{"formula": "Pt2SSe3", "sg": "P-3m1", "case": "P-3m1 order with 25% unlike pairs", "xc": "PBE+D3(BJ)", "energy of formation [eV per atom]": -0.4}
{"formula": "tetragonal HfVO4", "sg": "I-4m2", "case": "I-4m2 symmetry prior to optimization", "xc": "GGA-PBEsol", "energy of formation [eV per atom]": -3.0}
{"formula": "tetragonal VZr2CN2", "sg": "I4mm", "xc": "GGA-PBE", "remark": "doubtful", "energy of formation [eV per atom]": -1.2}
{"formula": "monoclinic In5AlN4P2", "sg": "Cm", "xc": "PET-OMat-S (machine-learned potential)", "energy of formation [eV per atom]": -0.1}
{"formula": "tetragonal GdIr9Ge2", "sg": "I41/amd", "xc": "PBE+U", "energy of formation [eV per atom]": -0.1}
{"formula": "monoclinic TiTaPt2Si4", "sg": "P2/m", "xc": "r²SCAN", "remark": "doubtful: it includes the strain energy of another functional's geometry", "energy of formation [eV per atom]": -0.5}
{"formula": "monoclinic Ag3Au3Sn2", "sg": "Pm", "xc": "AM05", "remark": "doubtful: it includes the strain energy of another functional's geometry", "energy of formation [eV per atom]": -0.1}
{"formula": "hexagonal SrAu5", "sg": "P6/mmm", "xc": "vdW-DF2", "energy of formation [eV per atom]": -0.5}